According to DFT (r2SCAN), MgCu<sub>4</sub>Zn<sub>8</sub> (I4/m, no. 87) has an imaginary part of the dielectric constant due to interband transitions at 0.5 eV of 48, an imaginary part of the dielectric constant due to interband transitions at 0.75 eV of 19, an imaginary part of the dielectric constant due to interband transitions at 1 eV of 13, an imaginary part of the dielectric constant due to interband transitions at 1.25 eV of 14, an imaginary part of the dielectric constant due to interband transitions at 1.5 eV of 18 and an imaginary part of the dielectric constant due to interband transitions at 2 eV of 27. According to DFT (r2SCAN), NdPt<sub>4</sub>In (F-43m, no. 216) has an imaginary part of the dielectric constant due to interband transitions at 3 eV of 14 and an imaginary part of the dielectric constant due to interband transitions at 5 eV of 7.3. According to DFT (r2SCAN), Ti<sub>3</sub>BiH (Pm-3m, no. 221) has an imaginary part of the dielectric constant due to interband transitions at 3 eV of 8.0 and an imaginary part of the dielectric constant due to interband transitions at 5 eV of 9.1. At the DFT (r2SCAN) level, MgPd<sub>3</sub> (P6<sub>3</sub>/mmc, no. 194) shows an imaginary part of the dielectric constant due to interband transitions at 0.5 eV of 62, an imaginary part of the dielectric constant due to interband transitions at 0.75 eV of 41, an imaginary part of the dielectric constant due to interband transitions at 1 eV of 34, an imaginary part of the dielectric constant due to interband transitions at 1.25 eV of 26, an imaginary part of the dielectric constant due to interband transitions at 1.5 eV of 20 and an imaginary part of the dielectric constant due to interband transitions at 2 eV of 18. According to DFT (r2SCAN), V<sub>3</sub>W (P4/mmm, no. 123) has an imaginary part of the dielectric constant due to interband transitions at 3 eV of 20 and an imaginary part of the dielectric constant due to interband transitions at 5 eV of 15. At the DFT (r2SCAN) level, Zr3Rh4Si4 (Immm) shows an imaginary part of the dielectric constant due to interband transitions at 3 eV of 15 and an imaginary part of the dielectric constant due to interband transitions at 5 eV of 8.7. According to DFT (r2SCAN), BaScMgPt<sub>2</sub> (I-4m2, no. 119) has an imaginary part of the dielectric constant due to interband transitions at 3 eV of 9.1 and an imaginary part of the dielectric constant due to interband transitions at 5 eV of 6.5. At the DFT (r2SCAN) level, WMo (Fd-3m) shows an imaginary part of the dielectric constant due to interband transitions at 0.5 eV of 28, an imaginary part of the dielectric constant due to interband transitions at 0.75 eV of 26, an imaginary part of the dielectric constant due to interband transitions at 1 eV of 23, an imaginary part of the dielectric constant due to interband transitions at 1.25 eV of 19, an imaginary part of the dielectric constant due to interband transitions at 1.5 eV of 21 and an imaginary part of the dielectric constant due to interband transitions at 2 eV of 27. At the DFT (r2SCAN) level, Hf<sub>2</sub>Pd<sub>3</sub>Cu<sub>2</sub> (C2/m, no. 12) shows an imaginary part of the dielectric constant due to interband transitions at 3 eV of 18 and an imaginary part of the dielectric constant due to interband transitions at 5 eV of 12. At the DFT (r2SCAN) level, Hf<sub>12</sub>TiAl<sub>3</sub> (P4/mmm, no. 123) shows an imaginary part of the dielectric constant due to interband transitions at 3 eV of 13 and an imaginary part of the dielectric constant due to interband transitions at 5 eV of 7.9. At the DFT (r2SCAN) level, Ti<sub>2</sub>CuH<sub>2</sub> (I4/mmm, no. 139) shows an imaginary part of the dielectric constant due to interband transitions at 0.5 eV of 50, an imaginary part of the dielectric constant due to interband transitions at 0.75 eV of 38, an imaginary part of the dielectric constant due to interband transitions at 1 eV of 31, an imaginary part of the dielectric constant due to interband transitions at 1.25 eV of 28, an imaginary part of the dielectric constant due to interband transitions at 1.5 eV of 23 and an imaginary part of the dielectric constant due to interband transitions at 2 eV of 15. According to r2SCAN+rVV10, SbSe2 (P-3m1) has an imaginary part of the dielectric constant due to interband transitions at 3 eV of 14 and an imaginary part of the dielectric constant due to interband transitions at 5 eV of 12. According to DFT (r2SCAN), MgNiRhGa (F-43m) has an imaginary part of the dielectric constant due to interband transitions at 0.5 eV of 43, an imaginary part of the dielectric constant due to interband transitions at 0.75 eV of 27, an imaginary part of the dielectric constant due to interband transitions at 1 eV of 22, an imaginary part of the dielectric constant due to interband transitions at 1.25 eV of 19, an imaginary part of the dielectric constant due to interband transitions at 1.5 eV of 17 and an imaginary part of the dielectric constant due to interband transitions at 2 eV of 16. According to DFT (r2SCAN), CrCo<sub>2</sub>Rh (I-4m2, no. 119) has an imaginary part of the dielectric constant due to interband transitions at 3 eV of 24 and an imaginary part of the dielectric constant due to interband transitions at 5 eV of 6.7. At the DFT (r2SCAN) level, Hf<sub>3</sub>TiC<sub>2</sub>Se<sub>2</sub> (P3m1, no. 156) shows an imaginary part of the dielectric constant due to interband transitions at 3 eV of 8.0 and an imaginary part of the dielectric constant due to interband transitions at 5 eV of 11. At the DFT (r2SCAN) level, Hf4PdAg (P4/mmm) shows an imaginary part of the dielectric constant due to interband transitions at 0.5 eV of 44, an imaginary part of the dielectric constant due to interband transitions at 0.75 eV of 37, an imaginary part of the dielectric constant due to interband transitions at 1 eV of 39, an imaginary part of the dielectric constant due to interband transitions at 1.25 eV of 29, an imaginary part of the dielectric constant due to interband transitions at 1.5 eV of 25 and an imaginary part of the dielectric constant due to interband transitions at 2 eV of 21.